DFT results

| crystal | space group | case | theory | remark | result |
|---|---|---|---|---|---|
| hydroxylated α-cristobalite SiO$_2$(101) (single silanols, 4.9 OH/nm²) | - | reaction O-H* + SnI4 → O-SnI3* + HI (first ligand exchange), lateral cell size 1.63 nm² | HSE06-D3(BJ)//r2SCAN+rVV10 | - | calculated thin-slab E$_g$ including surface states prior to reaction 7.75 eV; top of the slab's occupied states referenced to vacuum before the step -9.20 eV; energy of the slab's lowest unoccupied state relative to the vacuum level before reaction -1.44 eV; calculated thin-slab band gap including surface states after the reaction and removal of any gaseous product 3.77 eV; highest occupied level of the slab relative to the vacuum level after the reaction and removal of any gaseous product -7.61 eV; slab LUMO energy relative to vacuum after the reaction step (any gaseous product removed) -3.84 eV |
| a-GaZnO (Ga:Zn = 1:1) | - | Zn atom (bonded to 4 O at 1.90 to 2.16 Å), defect-free quenched configuration #5 | r2SCAN | such values missed their lab check; a learned potential made the glass | ⁶⁷Zn C_Q 30.3 MHz; η$_Q$ 0.29 |
| third transition state in the aqueous cleavage of the Si-N bond of Si(OH)2F-NHSiH3 (a cluster model of silicon nitride) by HF2⁻ with NH4⁺ | - | 3 further explicit waters, etchant at 1 mol/L, its parts already together, associative path; at this point: Si-N breaks | ωB97M-V/SMD//B3LYP-D4 | - | Si–N(leaving group) Wiberg bond index 0.23; charge of the central Si in Knizia's intrinsic atomic orbital scheme 1.98 e; IAO atomic charge on the departing N atom -0.97 e |
| HfZrO$_4$ | Pc, #7 | pair made of Ta replacing Hf and an O monovacancy (Ta$_{\mathrm{Hf}}$–V$_{\mathrm{O}}$), polar orthorhombic phase, Hf and Zr in alternate (001) planes, charge -2, spin 1/2, on the O site with 1 Hf and 2 Zr at a mean 2.11 Å, about C1 symmetry, nucleus: Ta with 5 O at 2.04 to 2.38 Å and 1 Zr at 2.83 Å, part of the defect and with the most spin | HSE06 | transition-metal guests' couplings missed their lab check; much of the isotropic part may be the PAW potential's error; the PAW potential made test molecules' isotropic parts too large; the orbital term is left out, and may be large; the isotropic part lacks core polarization; in a test radical the isotropic part was over 25% off the all-electron value | isotropic part a$_{iso}$ of the ¹⁸¹Ta hyperfine tensor -96.7 MHz |
| N dangling bond (backed by two Si) near the interface of Si$_3$N$_4$ on Si(001) | - | 3.0 Å into the amorphous Si3N4 from interface 1, total charge 0, reaction: N-H + H′2 → N-H′ + HH′ | r2SCAN+rVV10 + transition-state theory with a kT/h prefactor | one path at one site in one model; the products have a lower arrangement; not checked against measurements | log10 of the backward rate constant in s⁻¹, including ZPE correction, at 125 °C -6.6; log10 of the backward rate constant in s⁻¹, including ZPE correction, at 400 °C 1.6 |
| La on Si's site near the interface of amorphous La2O3 on amorphous SiO2 | - | 3.0 Å into the amorphous SiO2 from interface 1, at a site bonded to 4 O | r2SCAN | one site in one model; shallow levels aren't counted; includes a wider rearrangement of the stack | charge state stable throughout the band gap of amorphous La$_2$O$_3$ -1 e |
| ClF3 adsorbed on a free monolayer of h-BN | - | coverage 0.74 per nm², intact | r2SCAN+rVV10 | not checked against measurements | energy of adsorption, negative when adsorption is favorable -0.41 eV |
| ZnO | - | pair made of Ag replacing Zn and a Zn monovacancy (Ag$_{\mathrm{Zn}}$–V$_{\mathrm{Zn}}$), charge 0, spin 1/2, about Cs symmetry, nucleus: O with 4 Zn at 1.97 to 1.98 Å, 2.98 Å from the atom with the most spin, mean of 2 alike | r2SCAN on HSE06 geometries | - | ¹⁷O C$_Q$ -0.62 MHz; local spin population from Voronoi analysis 0.037 electrons |
| non-polar orthorhombic (Pbcn) Hf0.5Zr0.5O2 with Al on 6.25% of the cation sites and Cl on 3.12% of the anion sites | - | stress-free, one quasi-random Hf15Zr15Al2O62Cl2 cell | r2SCAN+rVV10 | - | ECN of O 2.9; average length of bonds to O 2.074 Å; ECN of Cl 3.0; average length of bonds to Cl 2.469 Å |
| an N vacancy near the interface of Si3N4 on the polar faces of GaN | - | 2.2 Å into the amorphous Si3N4 from interface 2, the N face, (000-1), of GaN against Si3N4, at a site bonded to 3 Si | HSE06 | one site in one model; its rebonding leaves an atom further out short of a bond | net magnetic moment (spin only) in charge state +2 1 Bohr magnetons; d(Si–Si), shortest across the vacancy in the +2 charge state 2.58 Å; largest local magnetic moment by Hirshfeld analysis, on Si, charge state +2 0.28 Bohr magnetons |
| N$_2$O* → N$_2$* + O* on Mo(110) already carrying 10.7 × 10¹⁴ CO/cm² | - | lateral cell area: 1.12 nm² | harmonic transition-state theory on rev-vdW-DF2 | this method missed its lab check on clean surfaces' barriers; an adsorbed state may be short-lived; the layer rearranges into a higher form than its reference, and a lower one may exist | log10 of the forward rate constant in s⁻¹ at 200 °C 11.4; log10 of the forward rate constant in s⁻¹ at 300 °C 11.7; log10 of the forward rate constant in s⁻¹ at 400 °C 11.9 |
| Pca2_1 ZrO$_2$ (001) slab in vacuum (3 cation layers) | - | uncapped clean surfaces, c-axis polar | r2SCAN+rVV10 | not checked against measurements | polymorph energy of the bulk from which the slab was cut, measured from the monoclinic (P21/c) bulk 34.8 meV per cation |
| intermediate of the gas-phase oxidative addition Ru(CH3)Cp(CO) + CH4 → RuH(CH3)2Cp(CO) | - | on the singlet surface, new bonds made with the old ones still present | ωB97X-D3(BJ) | - | ΔS(298 K, 1 bar) relative to separated reactants -130.8 J/(mol K); total Hirshfeld charge of the reactant 1 fragment -0.05 e |
| α-Al$_2$O$_3$ | - | pair made of Zn replacing Al and Zn replacing Al (Zn$_{\mathrm{Al}}$–Zn$_{\mathrm{Al}}$), q = 0, S = 1, ~C$_i$ | r2SCAN on HSE06 geometries | HSE06, which gave the structure, may spread the hole too far | total spin-up minus spin-down population of the Al atoms -0.02 electrons; total spin-up minus spin-down population of the O atoms 1.80 electrons; total spin-up minus spin-down population of the Zn atoms 0.22 electrons |
| HfO$_2$:(Gd,F) in the polar Pca2₁ phase, 12.5% cation-site Gd and 6.25% anion-site F | - | unstressed, one Hf$_{28}$Gd$_4$O$_{60}$F$_4$ special quasi-random structure, single-domain, long axis labelled 1, positive 3 along the polarization relative to the fluorite parent phase | HSE06 | not checked against measurements | piezoelectric coefficient d$_{33}$ -1.5 pm/V; piezoelectric coefficient d$_{31}$ -2.8 pm/V; piezoelectric coefficient d$_{32}$ -1.3 pm/V; piezoelectric coefficient d$_{15}$ -2.7 pm/V; piezoelectric coefficient d$_{24}$ 6.3 pm/V; clamped-film piezoelectric coefficient d33,f along c -2.79 pm/V |
| bare (100) surface of ZrN | - | ordered monolayer of the phosphonic acid C12H27O3P (R-PO(OH)2 → RPO3H* + ½ H2, R = dodecyl), 3.18 molecules/nm², 1 per cell | r2SCAN+rVV10 on rev-vdW-DF2 geometries | not checked against measurements | ΔE$_{rxn}$ per molecule (vs uncoated surface + gas, negative if favourable) -5.07 eV; Φ$_{bare}$ 2.28 eV |